α-quartz SiO2, Mg atom occupying a Si lattice site neighboring K at an interstitial site (Mg_Si–K_i), charge 0, spin 1/2, about C1 symmetry
functional: HSE06
remark: HSE06, which gave the structure, may spread the hole too far
net spin on all the K atoms: 0.01 electrons
net spin on all the Mg atoms: -0.01 electrons
net spin on all the O atoms: 1.00 electrons
net spin on all the Si atoms: 0.00 electrons